α-quartz GeO2 (P3121), Hf–vacancy defect pair (HfGe–VGe); HSE06 hybrid DFT (remark: v_Ge can rearrange into a lower defect); complex binding energy (Fermi level in the middle of the gap, isolated defects minus complex) 2.01 eV; complex binding energy (neutral defects, isolated defects minus complex) 2.01 eV
Ba2Mg(BO3)2 (R-3m), (0001) surface, ending in Ba over BO3, from the bulk band edges; r2SCAN meta-GGA; EA -1.99 eV
rhombohedral C4Hf3Mo (R-3m), (01-12) surface plane, outermost layer half a plane of C, subsurface half a plane of Hf, half a plane of C and HfMo; r2SCAN meta-GGA; change in distance of the outermost C atoms from the slab midplane on relaxation -0.42 angstrom
MoSe1.727Te0.273 (R3m), random alloy; HSE06 hybrid DFT; calculated VBM–CBM gap 1.40 eV
IrPS (P213), interstitial H, in the growth that favours it most; r2SCAN with HSE06 band edges; defect formation energy at mid-gap 1.97 eV
cubic O3Y2 (Ia-3), Al–Si defect pair (AlY–SiY); r2SCAN meta-GGA (remark: the host may rearrange around Al_Y–Si_Y(+3)); complex binding energy (Al_Y (q = +1) + Si_Y (q = +2) ⇌ (Al_Y–Si_Y) (q = +3), isolated defects minus complex) 0.64 eV
base-centered orthorhombic (BCO) NiTi, Cu in dilute solid solution; r2SCAN meta-GGA (remark: it replaces Ni; with a chemical potential of -0.76 eV for the replaced atom); heat of solution ΔH_sol from the pure element 0.00 eV
dehydroxylated pyrophyllite (Al2O11Si4) (P-1), Al interstitial (Al_i), in the growth environment that most promotes this defect; r2SCAN+rVV10 with HSE06 band edges; defect formation energy at mid-gap 4.19 eV
rhombohedral B4BiCr3O12 (R32), (11-23) surface plane, outermost layer O (out of BO), subsurface half a plane of O and Cr, from the bulk band edges; HSE06 hybrid DFT; EA 2.22 eV
trigonal In2O6Te (P321), neutral Te vacancy defect (VTe), 2d site at (1/3, 2/3, 0.49), Te-rich limit; r2SCAN meta-GGA; change in net magnetic moment 0.0 Bohr magnetons
orthorhombic MoO3 (Pna21), Cl substituting for O (ClO), on the 4a site, fractional coordinates 0.2, 0.29, 0.46; HSE06 hybrid DFT (remark: further charges may be stable); (+1/0) defect level above the top of the valence band 2.57 eV; (+1/0) defect level below the bottom of the conduction band 0.51 eV
orthorhombic PVZr (Pnma), (100) surface plane, outermost layer P, subsurface V; r2SCAN meta-GGA; change in distance of the outermost P atoms from the slab midplane on relaxation -0.10 angstrom